## C4N5S3 in P-1, pressure: 1.5 GPa
HSE12s results
calculated band gap: 0.00 eV

## SnPt3S8 in P-3m1
rev-vdW-DF2 results
calculated band gap: 0.24 eV

## β-cristobalite SiO2 in I-42d, +2.4% biaxial strain in the (100) plane
hybrid DFT (HSE06) results
calculated band gap: 7.29 eV
expt.: unstrained SiO2 (phase not stated): band gap 9.0 eV (300 K)

## AcInOTe2 in P4/nmm
RS-DDH results
calculated band gap: 1.02 eV

## Li5HF4 in R-3m, biaxially strained by +4.5% in the (0001) plane
SG4 results
calculated band gap: 4.95 eV

## AuBiTe in C2/c, +2.4% biaxial strain in the (001) plane, other dimensions held
hybrid DFT (HSE06) results
calculated band gap: 0.53 eV

## Ag2HgSiSe3Te in Cm, biaxially strained by +0.75% in the (010) plane
HSE12s results
calculated band gap: 0.82 eV

## half-Heusler TiPtGe in F-43m, -0.75% uniaxial strain along [110]
DD-RSH-CAM results
calculated band gap: 1.38 eV

## SrIn2As2 in R-3m
DFT (r2SCAN) results
calculated band gap: 0.00 eV

## MgHgS2 in Cm
hybrid DFT (HSE06) results
calculated band gap: 2.07 eV

## HfTa2N in Cmc21
AM05 results
calculated band gap: 0.00 eV

## Ti3VMo4Pd4 in I4mm
hybrid DFT (HSE06) results
calculated band gap: 0.00 eV

## Li3NbS3Se in R3m
hybrid DFT (HSE06) results
calculated band gap: 3.66 eV

## MgZnV2O6 in Amm2, ferromagnetic alignment
r2SCAN0 results
calculated band gap: 5.20 eV

## Ni5Sn in C2/m
DFT (LDA) results
calculated band gap: 0.00 eV

## 4H-silicon carbide, [1-100]–[11-20] shear strain: +1.5%
DD-r2SCANH results
calculated band gap: 3.33 eV
expt.: unstrained SiC (4H, P63mc): band gap 3.3 eV (approximate)